Computed values

| Compound | Space group | System | Functional | Remark | Result |
|---|---|---|---|---|---|
| amorphous HfO2 with 6.7 OH per nm² | - | reaction [C4H9O3P]H* + MoO2Cl2 → [C4H9O3P]MoO2Cl* + HCl at a full inhibitor layer of butylphosphonic acid (bound by BuPO3H2 + OH* → PC4H10O3* + H2O; 3.3 per nm²), 1.19 nm² cell | optB88-vdW//r²SCAN+rVV10 | not checked against measurements; one patch of a glass that a learned potential made; the separated products may be too high | overall reaction energy, separated reactants to separated products -0.05 eV |
| low-density amorphous InGaZnO4 (5.53 g/cm³) | - | O atom (bonded to 1 In, 1 Ga and 1 Zn at 1.82 to 2.05 Å), quenched, defect-free, sample ID 2 | LAK on r²SCAN geometries | such values missed their lab check; a learned potential made the glass | C_Q(¹⁷O) 4.22 MHz |
| Lu3Ge4 | Cmcm | r2SCAN structure, axes a < b < c | r²SCAN + Boltzmann transport with a constant relaxation time | this method missed its lab check on Hall coefficients for a constant mean free path | initial slope dρ_H/dB of the ordinary Hall resistivity for B ∥ a at 295 K (negative if electron-like) 5.59 ×10⁻¹⁰ m³/C; weak-field ordinary Hall coefficient at 295 K with the magnetic field along the b axis 10.2 ×10⁻¹⁰ m³/C; normal Hall coefficient at 295 K in a weak magnetic field parallel to c (negative for n-type conduction) 8.46 ×10⁻¹⁰ m³/C; direction-averaged ordinary low-field Hall coefficient R_H at 295 K (negative for electrons) 8.09 ×10⁻¹⁰ m³/C |
| amorphous TaN with one tantalum atom removed | - | averaged over sites | PBEsol on r²SCAN geometries | not checked against measurements; a learned potential made the glass; sites were chosen for an easy hop of the host's atom | vacancy-mediated migration barrier of an adjacent Ta atom into the empty site 1.63 eV |
| cubic Cu | Fm-3m | decohesion at a (111) layer of bismuth atoms substituting for copper, Bi coverage 4.52 atoms nm⁻² or 1 per 4 primitive 1×1 cells, no net cell charge, cleavage through a 2.06 Å interlayer gap | r2SCAN meta-GGA | not checked against measurements; the guests by themselves already part the crystal | change in rigid work of separation per Bi atom relative to the pure crystal -2.99 eV; ideal cleavage strength (rigid separation) 6.41 GPa; relative shift of the maximum traction from the pure-crystal value -71.2 % |
| an isolated pair of neutral Zn and Pd atoms | - | lowest electronic state found, classical scattering by the repulsive part of the potential, by centre-of-mass energy | scalar-relativistic PBE0 | not checked against measurements | σ_m at 100 eV 4.27 Å²; σ_m at 300 eV 2.68 Å²; σ_m at 1000 eV 1.46 Å²; σ_m at 3000 eV 0.792 Å² |
| neutral V atom interacting with a neutral Sr atom in vacuum | - | most stable electronic state found within the spin-unrestricted approach | scalar-relativistic r²SCAN | - | number of excess majority-spin electrons at a distance of 0.25 Å 1; number of excess majority-spin electrons at a distance of 0.3 Å 1; number of excess majority-spin electrons at a distance of 0.35 Å 3; number of excess majority-spin electrons at a distance of 0.4 Å 3; number of excess majority-spin electrons at a distance of 0.45 Å 3; number of excess majority-spin electrons at a distance of 0.5 Å 3 |
| polar o-ZrO2 with 6.25% of the cations replaced by Ge | - | cell and ions relaxed to zero stress, single Zr30Ge2O64 SQS cell | r2SCAN meta-GGA | - | orientationally averaged static dielectric constant, clamped cell 28.1; static relative permittivity ε_r along the long axis a at constant strain 20.8; ε_22(0), electronic plus ionic, at fixed strain 31.4; ε_cc(0) at fixed strain, c being the polar axis 32.1 |
| LaNi2In | Pmma | r2SCAN structure, axes b < a < c | PBEsol + Boltzmann transport with a constant mean free path | the same calculation in r2SCAN missed its lab check | initial slope dρ_H/dB of the ordinary Hall resistivity for B ∥ a at 295 K (negative if electron-like) 1.55 ×10⁻¹⁰ m³/C; weak-field ordinary Hall coefficient at 295 K with the magnetic field along the b axis -2.44 ×10⁻¹⁰ m³/C; normal Hall coefficient at 295 K in a weak magnetic field parallel to c (negative for n-type conduction) 0.047 ×10⁻¹⁰ m³/C; direction-averaged ordinary low-field Hall coefficient R_H at 295 K (negative for electrons) -0.280 ×10⁻¹⁰ m³/C |
| amorphous Si3N4, surface groups: 4.3 NH2/nm² + 4.3 NH/nm² | - | tricarbonyl(2,3-dimethylbutadiene)ruthenium adsorbed, in-plane cell area 1.16 nm², pressure of the gas 10 Pa | transition-state theory on r²SCAN+rVV10 | not checked against measurements; one patch of a glass that a learned potential made; the slab has a lower form | log10 of the equilibrium site occupancy (fraction of sites) by the intact molecule at 250 °C, neglecting reactions -7.3 |
| amorphous indium gallium zinc oxide with an atomic ratio of In:Ga:Zn = 1:3:2 | - | Zn atom (bonded to 5 O; 3.94 Å from the defect) at an O vacancy holding one H (charge +1; as H on metal; the missing O was bonded to 3 Ga; nearest metals Ga at 1.7 Å, Ga at 1.9 Å, Ga at 2.0 Å, Zn at 3.5 Å and Zn at 3.5 Å) | r2SCAN meta-GGA | such values missed their lab check; a learned potential made the glass | nuclear quadrupole coupling constant C_Q of ⁶⁷Zn -11.6 MHz; η_Q 0.38 |
| amorphous In-Ga oxide (In:Ga = 1:2) | - | In atom (bonded to 5 O; 3.35 Å from the defect) at an O vacancy holding one H (charge +1; as H on metal; the missing O was bonded to 4 In; nearest metals In at 2.1 Å, In at 2.2 Å, In at 2.3 Å, Ga at 3.3 Å and In at 3.6 Å) | HSE06 on r²SCAN geometries | such values missed their lab check, which had only other elements; a learned potential made the glass | ¹¹⁵In quadrupolar coupling constant C_Q -188 MHz |
| H loss from SiHI* to give SiI* and H* on the Si-terminated (210) facet of TiSi (axis convention b < c < a) | - | - | optB88-vdW//rev-vdW-DF2 | not checked against measurements | reaction energy for separately adsorbed reactants and products 0.28 eV |
| otherwise H-covered Si(110) | - | band of the antisymmetric deformation of SiH3 bonded to Ge (2 modes per cell) at the reacting site before the step SiH3* → SiH* + H2(g) (at two bonded surface atoms (Ge-SiH3 and Ge-H)), 1.3 nm² cell | rev-vdW-DF2 | not checked against measurements | integrated IR absorption intensity per cell, polarised along the surface normal 2.7 km/mol |
| H-passivated Si(001)-2×1 | - | reaction GeH3SiH3(g) + H* → GeH3* + SiH4(g) (exchange with a surface group; the molecule's Ge atom gives one of its own H atoms to the leaving group, and takes the surface's) at a surface Ge atom next to Ge, in-plane supercell area of 2.36 nm² | HSE06-D3(BJ)//r²SCAN+rVV10 | not checked against measurements | reactant adsorption energy (negative if bound) -0.53 eV; overall reaction energy ΔE (isolated reactants → isolated products) -0.50 eV; reaction energy ΔE from non-interacting reactants to adsorbed products, desorption not included -0.73 eV; desorption energy of the gaseous byproduct 0.22 eV |
| rutile-structured TiO2 with 2 aluminum substituted for titanium and 1 missing oxygen atom per 8 formula units | - | film orientation: (110), biaxial strain: -1%, space group: Cm, configuration: lowest in energy found, axes: ideal rutile with a ≤ b, conditions: single domain, 0 K, fixed strain | DFT-LDA | the same calculation in r2SCAN+rVV10 missed its lab check; r2SCAN+rVV10 missed a lab check of how strain shifts anatase's soft mode; undoped rutile TiO2 comes out much too soft | P_ind normal to the film (E = 1 MV/cm, softer sense) 2.69 μC/cm²; dielectric energy storage density under 1 MV/cm perpendicular to the film for the softer field sign 1.39 J/cm³ |